GGA-PBEsol gives ZnScS₂ in R3̄m, no. 166 an elastic constant C13 of 43.40 GPa, an elastic constant C33 of 169.4 GPa, an elastic constant C44 of 39.53 GPa, a Drude plasma energy (mean over directions) of 3.165 eV, a Drude plasma energy (in the basal plane) of 2.984 eV and a Drude plasma energy (along c) of 3.498 eV.
BEEF-vdW predicts that Cs₂SN₂ in R3̄m, no. 166 has an elastic constant C13 of 8.29 GPa, an elastic constant C33 of 23.98 GPa, an elastic constant C44 of 7.43 GPa, a Poisson's ratio (Hill average) of 0.271, a longitudinal speed of sound in a polycrystal of 2.607 km/s and a transverse speed of sound in a polycrystal of 1.461 km/s.
HSE06 hybrid DFT gives MgSc₂Se in R3̄m, no. 166 an elastic constant C13 of 39.54 GPa, an elastic constant C33 of 88.85 GPa, an elastic constant C44 of 39.50 GPa, a Poisson's ratio (Hill average) of 0.285, a longitudinal speed of sound in a polycrystal of 5.269 km/s and a transverse speed of sound in a polycrystal of 2.890 km/s.
GGA-PBEsol predicts that ZnScSe₂ in P4/mmm, no. 123 has an elastic constant C13 of 46.32 GPa, an elastic constant C33 of 132.6 GPa, an elastic constant C44 of 15.56 GPa, a Drude plasma energy (mean over directions) of 5.040 eV, a Drude plasma energy (in the basal plane) of 5.446 eV and a Drude plasma energy (along c) of 4.108 eV.
GGA-PBEsol predicts that Zn₃Be₃Se₅Te in P3m1, no. 156 has an elastic constant C13 of 37.15 GPa, an elastic constant C33 of 138.9 GPa, an elastic constant C44 of 31.74 GPa, a Poisson's ratio (Hill average) of 0.275, a longitudinal speed of sound in a polycrystal of 4.791 km/s and a transverse speed of sound in a polycrystal of 2.670 km/s.
GGA-PBEsol predicts that CsSbTeO₆ in P312, no. 149 has an elastic constant C13 of 17.24 GPa, an elastic constant C33 of 50.25 GPa, an elastic constant C44 of 12.07 GPa, a Poisson's ratio (Hill average) of 0.302, a longitudinal speed of sound in a polycrystal of 4.157 km/s and a transverse speed of sound in a polycrystal of 2.213 km/s.
GGA-PBEsol gives Mg₂Y in I4/mmm, no. 139 an elastic constant C13 of 36.92 GPa, an elastic constant C33 of 50.48 GPa, an elastic constant C44 of 41.67 GPa, a Drude plasma energy (mean over directions) of 4.782 eV, a Drude plasma energy (in the basal plane) of 5.047 eV and a Drude plasma energy (along c) of 4.200 eV.
GGA-PBEsol gives V2CO in R3m an elastic constant C13 of 175.5 GPa, an elastic constant C33 of 543.9 GPa, an elastic constant C44 of 70.61 GPa, a Drude plasma energy (mean over directions) of 4.877 eV, a Drude plasma energy (in the basal plane) of 5.233 eV and a Drude plasma energy (along c) of 4.072 eV.
GGA-PBEsol gives TaPt₂Ni in I4̄m2, no. 119 an elastic constant C13 of 210.2 GPa, an elastic constant C33 of 404.2 GPa, an elastic constant C44 of 135.6 GPa, a Drude plasma energy (mean over directions) of 4.314 eV, a Drude plasma energy (in the basal plane) of 4.204 eV and a Drude plasma energy (along c) of 4.527 eV.
rVV10 gives ZrSn₂S₅Se in P3m1, no. 156 an elastic constant C13 of 14.43 GPa, an elastic constant C33 of 35.83 GPa, an elastic constant C44 of 8.69 GPa and a Poisson's ratio (Hill average) of 0.263.
r2SCAN meta-GGA predicts that HfAg₂Au in I4/mmm, no. 139 has an elastic constant C13 of 118.9 GPa, an elastic constant C33 of 157.0 GPa, an elastic constant C44 of 64.87 GPa, a Poisson's ratio (Hill average) of 0.374, a longitudinal speed of sound in a polycrystal of 3.731 km/s and a transverse speed of sound in a polycrystal of 1.674 km/s.
GGA-PBEsol gives TiNbP2 in P-3m1 an elastic constant C13 of 156.4 GPa, an elastic constant C33 of 317.9 GPa, an elastic constant C44 of 182.9 GPa, a Drude plasma energy (mean over directions) of 3.914 eV, a Drude plasma energy (along c) of 3.917 eV and a resistivity times mean free path, ρλ (mean over directions) of 12.17 10⁻¹⁶ Ω m².
GGA-PBEsol predicts that CsTl₂I₃ in P3̄m1, no. 164 has an elastic constant C13 of 13.56 GPa, an elastic constant C33 of 19.12 GPa, an elastic constant C44 of 12.37 GPa, a Poisson's ratio (Hill average) of 0.322, a longitudinal speed of sound in a polycrystal of 2.029 km/s and a transverse speed of sound in a polycrystal of 1.039 km/s.
HSE06 hybrid DFT predicts that KIBr₂ in P6₃/mmc, no. 194 has an elastic constant C13 of 7.75 GPa, an elastic constant C33 of 21.59 GPa, an elastic constant C44 of 0.39 GPa and a Poisson's ratio (Hill average) of 0.426.
GGA-PBEsol predicts that AgMg2GaSe4 in I-42m has an elastic constant C13 of 45.87 GPa, an elastic constant C33 of 62.52 GPa, an elastic constant C44 of 21.84 GPa, a Poisson's ratio (Hill average) of 0.361, a longitudinal speed of sound in a polycrystal of 4.085 km/s and a transverse speed of sound in a polycrystal of 1.904 km/s.
GGA-PBEsol gives Mg₂SnSiP₄ in I4̄, no. 82 an elastic constant C13 of 57.20 GPa, an elastic constant C33 of 80.66 GPa, an elastic constant C44 of 42.11 GPa, a Poisson's ratio (Hill average) of 0.313, a longitudinal speed of sound in a polycrystal of 6.045 km/s and a transverse speed of sound in a polycrystal of 3.155 km/s.